{"compound": "tetragonal InAlP2", "space_group": "P-4m2", "system": "+1.6% uniaxial strain along [110]", "method": "GFN1-xTB (tight binding)", "cell volume per atom [Å³ per atom]": 24}
{"compound": "GaAl2P3", "space_group": "I-4m2", "method": "DFT (PBEsol)", "cell volume per atom [Å³ per atom]": 20}